Computed values

1. rhombohedral HfNPZn (R-3m), holes in the valence band: HSE06 + SOC S (300 K, doping 1e+18 cm⁻³) 410 μV/K, S (300 K, doping 1e+19 cm⁻³) 228 μV/K, S (300 K, doping 1e+20 cm⁻³) 104 μV/K, S (300 K, doping 1e+21 cm⁻³) 18 μV/K
2. defect chalcopyrite In2Se4Zn, electron carriers: r2SCAN + SOC S (300 K, doping 1e+18 cm⁻³) -252 μV/K, S (300 K, doping 1e+19 cm⁻³) -94 μV/K, S (300 K, doping 1e+20 cm⁻³) -26 μV/K
3. monoclinic NiP2 (C2/c), electron carriers: r2SCAN + SOC (remark: The undoped crystal's own electrons and holes change the coefficient by 10 μV/K or more up to 10¹⁸ per cm³ at 600 K and up to 10¹⁹ at 900 K, and the second set's often at heavier doping and lower temperature too. Those values hang on the gap, and on giving electrons and holes the same relaxation time. r2SCAN usually makes a gap too narrow) S (300 K, doping 1e+18 cm⁻³) -409 μV/K, S (300 K, doping 1e+19 cm⁻³) -221 μV/K, S (300 K, doping 1e+20 cm⁻³) -84 μV/K, S (300 K, doping 1e+21 cm⁻³) -49 μV/K
4. r-BS (R-3m), holes in the valence band: r2SCAN + SOC S (300 K, doping 1e+18 cm⁻³) 480 μV/K, S (300 K, doping 1e+19 cm⁻³) 284 μV/K, S (300 K, doping 1e+20 cm⁻³) 111 μV/K, S (300 K, doping 1e+21 cm⁻³) 25 μV/K
5. monoclinic Re4Si7 (Cm), holes in the valence band: HSE06 + SOC S (300 K, doping 1e+18 cm⁻³) 377 μV/K, S (300 K, doping 1e+19 cm⁻³) 202 μV/K, S (300 K, doping 1e+20 cm⁻³) 87 μV/K, S (300 K, doping 1e+21 cm⁻³) 26 μV/K
6. Sr6YGa(BO3)6 (R-3), holes: HSE06 + SOC (remark: The holes are so heavy that they may hop rather than move in bands, which the calculation assumes) S (300 K, doping 1e+18 cm⁻³) 807 μV/K, S (300 K, doping 1e+19 cm⁻³) 609 μV/K, S (300 K, doping 1e+20 cm⁻³) 411 μV/K, S (300 K, doping 1e+21 cm⁻³) 215 μV/K
7. double perovskite Ba2InO6Sb, electron carriers: r2SCAN + SOC S (300 K, doping 1e+18 cm⁻³) -296 μV/K, S (300 K, doping 1e+19 cm⁻³) -122 μV/K, S (300 K, doping 1e+20 cm⁻³) -32 μV/K
8. K4PbO4 (P-1), electrons: r2SCAN + SOC S (300 K, doping 1e+18 cm⁻³) -420 μV/K, S (300 K, doping 1e+19 cm⁻³) -229 μV/K, S (300 K, doping 1e+20 cm⁻³) -78 μV/K